Within DFT-PBE, Al4InP3Sb2 [Cm, no. 8] is found to have an energy relative to the composition-weighted average of In5P3Sb2 and Al5P3Sb2 in their Cm forms of 12.45 meV/atom. Al3In2P3Sb2 [Cm] was studied in DFT (r2SCAN), where its energy relative to the composition-weighted average of In5P3Sb2 and Al5P3Sb2 in their Cm forms equals 18.08 meV/atom.